Simulation summary

| Compound | Space group | Theory | Result |
|---|---|---|---|
| LiLaC2O6 | C2/c, No. 15 | r2SCAN meta-GGA | distance to the next valence band 0.00 eV |
| Au4AgPdMg2 | P4/mmm, No. 123 | r2SCAN meta-GGA | permittivity at 633 nm (ε1) -11; permittivity at 633 nm (ε2) 8.5 |
| Cs2CdFe(CN)6 | Fm-3m | r2SCAN meta-GGA | elastic constant (C11) 99.8 GPa; elastic constant (C12) 31.5 GPa; elastic constant (C44) 4.2 GPa |
| Au4Ag2La3 | C2/m, No. 12 | r2SCAN meta-GGA | nearest neighbours (Ag–Au) 2.73 Å; nearest neighbours (La–Au) 3.26 Å |